First-principles data

According to DFT (r2SCAN), C on O's site in MgO in Fm-3m (charge +4, C relaxed off the site, like an interstitial beside a vacancy) has a length of each of the 3 shortest C–O contacts, counting neighbors of C and of its unrelaxed position of 1.47 Å, a C–O stretching force constant for the 3 nearest O atoms among the neighbors of C and of its initial site of 10.4 eV/Å², a length of each of the 3 shortest C–Mg contacts, counting neighbors of C and of its unrelaxed position of 2.14 Å, a C–Mg stretching force constant for the 3 nearest Mg atoms among the neighbors of C and of its initial site of 7.4 eV/Å², a 4th shortest C···Mg contact distance among Mg atoms adjacent to C or to its initial position of 2.23 Å and a radial force constant for the 4th shortest C–Mg contact (counting Mg atoms neighbouring C or its unrelaxed site) of 5.8 eV/Å².
At the hybrid DFT (HSE06) level, a C_O center in sapphire (Al2O3) (charge +4, C relaxed off the site, like an interstitial beside a vacancy) shows a length of each of the 2 shortest C–O contacts, counting neighbors of C and of its unrelaxed position of 1.32 Å, a C–O stretching force constant for the 2 nearest O atoms among the neighbors of C and of its initial site of 31.9 eV/Å², a length of each of the 4 shortest C–Al contacts, counting neighbors of C and of its unrelaxed position of 2.86 Å and a C–Al stretching force constant for the 4 nearest Al atoms among the neighbors of C and of its initial site of 0.7 eV/Å².